Calculated properties

[r²SCAN+rVV10] AgBr₄IPb₂ (space group C2/m): electron effective mass for density of states calculations = 1.1 m_e, effective conduction band density of states (300 K) = 2.8e+19 per cm³, energy separation to the next conduction band = 0.10 eV, hole effective mass = 1.2 m_e, m*_DOS,h = 2.0 m_e, effective valence band density of states (300 K) = 7.3e+19 per cm³
[r²SCAN+U] B₂Li₄O₆V (space group Pnnm): electron effective mass for density of states calculations = 0.65 m_e, effective conduction band density of states (300 K) = 1.3e+19 per cm³, gap to the next-higher conduction band in the same spin channel = 0.32 eV, m*_DOS,h = 31 m_e, effective valence band density of states (300 K) = 4.3e+21 per cm³, ΔE to next VB (same spin) = 0.00 eV
[r2SCAN] AuO₂Rb (space group Cmcm): electron effective mass for density of states calculations = 2.9 m_e, effective conduction band density of states (300 K) = 1.2e+20 per cm³, energy separation to the next conduction band = 0.00 eV, hole effective mass = 2.5 m_e, m*_DOS,h = 7.7 m_e, effective valence band density of states (300 K) = 5.4e+20 per cm³
[r²SCAN+U] FeIn(BO3)2 (space group R-3): electron effective mass for density of states calculations = 18 m_e, effective conduction band density of states (300 K) = 1.9e+21 per cm³, gap to the next-higher conduction band in the same spin channel = 0.00 eV, hole effective mass = 2.0 m_e, m*_DOS,h = 2.5 m_e, effective valence band density of states (300 K) = 1e+20 per cm³
[r²SCAN+rVV10] C₁₂H₁₅Cl₂CoN₄O (space group P1̄): electron effective mass for density of states calculations = 9.1 m_e, effective conduction band density of states (300 K) = 6.9e+20 per cm³, energy separation to the next conduction band = 0.03 eV, hole effective mass = 41 m_e, m*_DOS,h = 16 m_e, effective valence band density of states (300 K) = 1.7e+21 per cm³
[r2SCAN] InLaS₃ (space group P2₁/m): electron effective mass for density of states calculations = 0.69 m_e, effective conduction band density of states (300 K) = 1.4e+19 per cm³, energy separation to the next conduction band = 0.77 eV, hole effective mass = 0.98 m_e, m*_DOS,h = 1.7 m_e, effective valence band density of states (300 K) = 5.5e+19 per cm³
[r2SCAN] F₂In₂O₅Ra₃ (space group I4/mmm): electron effective mass for density of states calculations = 0.31 m_e, effective conduction band density of states (300 K) = 4.4e+18 per cm³, energy separation to the next conduction band = 1.28 eV, hole effective mass = 0.86 m_e, m*_DOS,h = 2.5 m_e, effective valence band density of states (300 K) = 1e+20 per cm³
[r²SCAN+rVV10] I₆OSr₄ (space group P6₃mc): electron effective mass for density of states calculations = 1.7 m_e, effective conduction band density of states (300 K) = 5.4e+19 per cm³, energy separation to the next conduction band = 0.00 eV, hole effective mass = 2.3 m_e, m*_DOS,h = 2.1 m_e, effective valence band density of states (300 K) = 7.7e+19 per cm³
[r²SCAN+rVV10] AuCl₆K₂Sb (space group P1): electron effective mass for density of states calculations = 1.6 m_e, effective conduction band density of states (300 K) = 5e+19 per cm³, energy separation to the next conduction band = 0.56 eV, hole effective mass = 2.0 m_e, m*_DOS,h = 4.4 m_e, effective valence band density of states (300 K) = 2.3e+20 per cm³
[r²SCAN+U] Cu₂Mn₃NiO₂₄P₆ (space group P1): electron effective mass for density of states calculations = 8.1 m_e, effective conduction band density of states (300 K) = 5.8e+20 per cm³, gap to the next-higher conduction band in the same spin channel = 0.38 eV, hole effective mass = 10 m_e, m*_DOS,h = 6.7 m_e, effective valence band density of states (300 K) = 4.3e+20 per cm³
[r²SCAN+rVV10] CsCaTbCl6 (space group P312): electron effective mass for density of states calculations = 7.7 m_e, effective conduction band density of states (300 K) = 5.4e+20 per cm³, energy separation to the next conduction band = 0.00 eV, hole effective mass = 6.8 m_e, m*_DOS,h = 14 m_e, effective valence band density of states (300 K) = 1.3e+21 per cm³
[r²SCAN+rVV10] C₁₁H₁₄ClNO (space group P1̄): electron effective mass for density of states calculations = 3.4 m_e, effective conduction band density of states (300 K) = 1.6e+20 per cm³, energy separation to the next conduction band = 0.14 eV, hole effective mass = 5.8 m_e, m*_DOS,h = 5.5 m_e, effective valence band density of states (300 K) = 3.2e+20 per cm³
[r2SCAN] F₁₁HfIn₂ (space group Ibam): electron effective mass for density of states calculations = 13 m_e, effective conduction band density of states (300 K) = 1.2e+21 per cm³, gap to the next-higher conduction band in the same spin channel = 0.00 eV, spin splitting between the conduction band edges = 4.26 eV, hole effective mass = 12 m_e, m*_DOS,h = 5.7 m_e
[r2SCAN] Ba₃ClH₅ (space group Cmcm): electron effective mass for density of states calculations = 1.8 m_e, effective conduction band density of states (300 K) = 6.2e+19 per cm³, energy separation to the next conduction band = 0.17 eV, hole effective mass = 0.92 m_e, m*_DOS,h = 1.2 m_e, effective valence band density of states (300 K) = 3.1e+19 per cm³
[r2SCAN] lithium triniobate (LiNb₃O₈) (space group Cmcm): electron effective mass for density of states calculations = 2.0 m_e, effective conduction band density of states (300 K) = 7.1e+19 per cm³, energy separation to the next conduction band = 0.04 eV, hole effective mass = 5.8 m_e, m*_DOS,h = 9.7 m_e, effective valence band density of states (300 K) = 7.6e+20 per cm³
[r²SCAN+rVV10] BaS3 (space group P-421m): electron effective mass for density of states calculations = 1.4 m_e, effective conduction band density of states (300 K) = 4e+19 per cm³, energy separation to the next conduction band = 0.08 eV, hole effective mass = 1.5 m_e, m*_DOS,h = 2.3 m_e, effective valence band density of states (300 K) = 8.7e+19 per cm³
[r²SCAN+rVV10] C16H15N (space group P21): electron effective mass for density of states calculations = 2.5 m_e, effective conduction band density of states (300 K) = 1e+20 per cm³, energy separation to the next conduction band = 0.23 eV, hole effective mass = 6.3 m_e, m*_DOS,h = 5.9 m_e, effective valence band density of states (300 K) = 3.6e+20 per cm³
[r²SCAN+U] LaFeTeO6 (space group P-31c): electron effective mass for density of states calculations = 10 m_e, effective conduction band density of states (300 K) = 8.2e+20 per cm³, gap to the next-higher conduction band in the same spin channel = 0.00 eV, hole effective mass = 6.9 m_e, m*_DOS,h = 10 m_e, effective valence band density of states (300 K) = 8e+20 per cm³
[r²SCAN+U] BiTiWO6 (space group C2): electron effective mass for density of states calculations = 1.5 m_e, effective conduction band density of states (300 K) = 4.5e+19 per cm³, gap to the next-higher conduction band in the same spin channel = 0.25 eV, spin splitting between the conduction band edges = 0.18 eV, hole effective mass = 5.0 m_e, m*_DOS,h = 3.9 m_e
[r2SCAN] NpO₆PaTl₂ (space group I4/mmm): electron effective mass for density of states calculations = 9.9 m_e, effective conduction band density of states (300 K) = 7.8e+20 per cm³, gap to the next-higher conduction band in the same spin channel = 0.03 eV, spin splitting between the conduction band edges = 0.41 eV, hole effective mass = 5.7 m_e, m*_DOS,h = 5.2 m_e
[r²SCAN+rVV10] C16H6O8Zn2 (space group C2/c): electron effective mass for density of states calculations = 10 m_e, effective conduction band density of states (300 K) = 8.3e+20 per cm³, energy separation to the next conduction band = 0.00 eV, hole effective mass = 11 m_e, m*_DOS,h = 6.9 m_e, effective valence band density of states (300 K) = 4.5e+20 per cm³
[r²SCAN+rVV10] C₇H₈OS₂ (space group Pca2₁): electron effective mass for density of states calculations = 7.8 m_e, effective conduction band density of states (300 K) = 5.4e+20 per cm³, energy separation to the next conduction band = 0.00 eV, hole effective mass = 2.8 m_e, m*_DOS,h = 3.6 m_e, effective valence band density of states (300 K) = 1.7e+20 per cm³
[r²SCAN+rVV10] PdSe2Br6 (space group P-1): electron effective mass for density of states calculations = 4.0 m_e, effective conduction band density of states (300 K) = 2e+20 per cm³, energy separation to the next conduction band = 0.41 eV, hole effective mass = 2.0 m_e, m*_DOS,h = 5.8 m_e, effective valence band density of states (300 K) = 3.5e+20 per cm³
[r2SCAN] Ag₂NiO₂Se₂Sr₂ (space group I4/mmm): electron effective mass for density of states calculations = 0.44 m_e, effective conduction band density of states (300 K) = 7.4e+18 per cm³, gap to the next-higher conduction band in the same spin channel = 0.90 eV, hole effective mass = 0.95 m_e, m*_DOS,h = 2.7 m_e, effective valence band density of states (300 K) = 1.1e+20 per cm³
[r2SCAN] Ba₄O₁₂Ta₂W (space group R3m): electron effective mass for density of states calculations = 1.6 m_e, effective conduction band density of states (300 K) = 5e+19 per cm³, energy separation to the next conduction band = 0.11 eV, hole effective mass = 5.3 m_e, m*_DOS,h = 8.2 m_e, effective valence band density of states (300 K) = 5.9e+20 per cm³
[r2SCAN] AcCuO₆Te (space group P312): electron effective mass for density of states calculations = 11 m_e, effective conduction band density of states (300 K) = 9e+20 per cm³, gap to the next-higher conduction band in the same spin channel = 0.07 eV, hole effective mass = 7.2 m_e, m*_DOS,h = 12 m_e, effective valence band density of states (300 K) = 1.1e+21 per cm³
[r2SCAN] LuY7O12 (space group I212121): electron effective mass for density of states calculations = 0.55 m_e, effective conduction band density of states (300 K) = 1e+19 per cm³, energy separation to the next conduction band = 0.50 eV, hole effective mass = 4.5 m_e, m*_DOS,h = 6.9 m_e, effective valence band density of states (300 K) = 4.5e+20 per cm³
[r2SCAN] CuO₈P₂Ti (space group P2₁/m): electron effective mass for density of states calculations = 14 m_e, effective conduction band density of states (300 K) = 1.3e+21 per cm³, gap to the next-higher conduction band in the same spin channel = 0.06 eV, hole effective mass = 45 m_e, m*_DOS,h = 16 m_e, effective valence band density of states (300 K) = 1.6e+21 per cm³
[r²SCAN+rVV10] K2AuAsS4 (space group P21/m): electron effective mass for density of states calculations = 0.48 m_e, effective conduction band density of states (300 K) = 8.3e+18 per cm³, energy separation to the next conduction band = 0.99 eV, hole effective mass = 1.1 m_e, m*_DOS,h = 2.2 m_e, effective valence band density of states (300 K) = 8.5e+19 per cm³
[r²SCAN+rVV10] AcBrFI (space group R3m): electron effective mass for density of states calculations = 0.77 m_e, effective conduction band density of states (300 K) = 1.7e+19 per cm³, energy separation to the next conduction band = 1.47 eV, hole effective mass = 1.9 m_e, m*_DOS,h = 3.9 m_e, effective valence band density of states (300 K) = 2e+20 per cm³
[r²SCAN+rVV10] BaS₆SbTa (space group P312): electron effective mass for density of states calculations = 0.42 m_e, effective conduction band density of states (300 K) = 6.9e+18 per cm³, energy separation to the next conduction band = 1.80 eV, hole effective mass = 1.7 m_e, m*_DOS,h = 3.3 m_e, effective valence band density of states (300 K) = 1.5e+20 per cm³
[r2SCAN] SrHgO2 (space group R-3m): electron effective mass for density of states calculations = 0.67 m_e, effective conduction band density of states (300 K) = 1.4e+19 per cm³, energy separation to the next conduction band = 3.62 eV, hole effective mass = 1.7 m_e, m*_DOS,h = 3.4 m_e, effective valence band density of states (300 K) = 1.6e+20 per cm³